DFT results

Calculations on SiCl4 on Si-terminated NiSi2(111) with 15.6 preadsorbed Si atoms per nm² (slab area 1.15 × 10⁻¹⁴ cm² per cell) with rev-vdW-DF2 (remark: this method missed its lab check on clean surfaces) yield an adsorption energy (negative if bound) of -0.36 eV and a change in adsorption energy from the clean surface (positive if weaker) of 0.05 eV.

With DFT-r2SCAN, we obtain for an H atom (of a hydroxyl; nearest O at 0.994 and 1.69 Å; its O has Ga at 1.88 Å (which has 5 O), Zn at 2.02 Å (4 O)) at interstitial H (charge +1; as a hydroxyl; nearest metals Zn at 2.2 Å, Ga at 2.3 Å, Zn at 2.4 Å, Zn at 2.6 Å and Ga at 2.6 Å) in amorphous Ga-Zn oxide (Ga:Zn = 1:1) (remark: such values missed their lab check, which had only other elements; a learned potential made the glass) a quadrupole coupling C_Q of ²H of 0.204 MHz and a field-gradient asymmetry η of 0.10.

Calculations on anatase TiO2 (I41/amd) doped with Ce on 6.25% of the Ti sites (1.8×10²¹ cm⁻³) (regularly spaced neutral dopants, constrained to the pristine r2SCAN cell, no SO coupling) with TASK on r2SCAN geometries (remark: not checked against measurements) yield a dopant scattering potential for electrons (rms matrix element times cell volume, between states 0.66 Å⁻¹ apart and 0.12 eV from the band edge) of 63 eV Å³.

Calculations on interstitial Ar in B4C (Cm) with DFT-r2SCAN (remark: the guest may have taken a host atom's site) yield a Bader charge of the Ar atom (defect charge +2) of 0.09 e, a Bader charge of the Ar atom (defect charge 0) of 0.09 e and a Bader charge of the Ar atom (defect charge -2) of 0.08 e.